First-principles data

crystal; space group; method; electronic density of states near the Fermi level (within about 0.2 eV) [states/eV per atom]
hexagonal Cl2MoP2W; P-6m2; RPBE; 0.816